Simulation summary

At the rSCAN level, CrTiCN (R3m) (at 7.5 GPa) shows a computed band gap of 0.0 eV.

At the DFT (LDA) level, Ga₄N₃P (P3m1) shows a density of states within about 0.2 eV of the Fermi level of 0.058 states/eV per atom.

At the DFT-PBEsol level, K3Mg2F7 (I4/mmm) shows a formation energy of -3.2 eV/atom.

According to DFT-HSE06, SrAl₂H₂ (P3̄m1) has a density of states within about 0.2 eV of the Fermi level of 0.033 states/eV per atom.